When Ga2NAs [P3m1, No. 156] ((10-10) biaxial strain, ε = -1%) is calculated with GGA-PBE, the N(E) within ~0.2 eV of E_F is 0.139 states/eV per atom, the energy difference ΔE with respect to the unstrained lattice is 1.857 meV per atom and the mean in-plane normal stress in the tension-positive convention is -1.657 GPa.

When AlSbP2I2 [P2/m, No. 10] is calculated with GGA-PBEsol, the N(E) within ~0.2 eV of E_F is 0.421 states/eV per atom.

We ran GGA-PBE on NaFeNb2O6 [P4/mmm, No. 123] and found that its N(E) within ~0.2 eV of E_F is 0.593 states/eV per atom, its spin polarization ratio near the Fermi energy is -73.38 % and its maximum atom-resolved spin moment is 3.250 Bohr magnetons.

We ran GGA-PBE on LuYIn2 [Fm-3m, No. 225] and found that its N(E) within ~0.2 eV of E_F is 0.605 states/eV per atom and its average Fermi velocity is 4.367 10⁵ m/s.

We ran LDA on 2H-Ag (-0.5% uniaxial deformation along [0001]) and found that its N(E) within ~0.2 eV of E_F is 0.284 states/eV per atom, its energy difference ΔE with respect to the unstrained lattice is 0.179 meV per atom and its uniaxial stress (tension positive) is -0.686 GPa.

When Fe3GaP [Pm-3m, No. 221] is calculated with WC, the N(E) within ~0.2 eV of E_F is 0.663 states/eV per atom, the spin polarization ratio near the Fermi energy is -23.98 % and the maximum atom-resolved spin moment is 1.769 Bohr magnetons.

When LuNbSe4 [P-6m2] (+1% biaxial strain in the (0001) plane) is calculated with PBE+D3(BJ), the N(E) within ~0.2 eV of E_F is 1.121 states/eV per atom, the energy difference ΔE with respect to the unstrained lattice is 2.101 meV per atom and the mean in-plane normal stress in the tension-positive convention is 1.173 GPa.

We ran r²SCAN on La2PtTiS6 [Fm-3m, No. 225] (in the La2NiTiS6 lattice) and found that its N(E) within ~0.2 eV of E_F is 0.289 states/eV per atom.

When Ti2ZrCN2 [I4/mmm, No. 139] ((110) biaxial strain, ε = -1.5%) is calculated with r²SCAN, the N(E) within ~0.2 eV of E_F is 0.365 states/eV per atom, the energy difference ΔE with respect to the unstrained lattice is 10.11 meV per atom and the mean in-plane normal stress in the tension-positive convention is -10.17 GPa.

When B2 TiRu [Pm-3m, No. 221] is calculated with LDA (VWN), the N(E) within ~0.2 eV of E_F is 0.273 states/eV per atom and the average Fermi velocity is 6.607 10⁵ m/s.

When LiIr [P-6m2, No. 187] is calculated with GGA-PBEsol, the N(E) within ~0.2 eV of E_F is 0.623 states/eV per atom, the isotropically averaged Drude plasma energy is 6.968 eV, the ω_p (basal plane) is 8.526 eV, the intraband plasma frequency ω_p (E ∥ c) is 0.504 eV, the ρ × λ (directional average) is 8.014 10⁻¹⁶ Ω m² and the (ρλ)_ab is 5.359 10⁻¹⁶ Ω m².

We ran r²SCAN on Ti2SiPb [P-6m2] and found that its N(E) within ~0.2 eV of E_F is 0.515 states/eV per atom and its average Fermi velocity is 3.169 10⁵ m/s.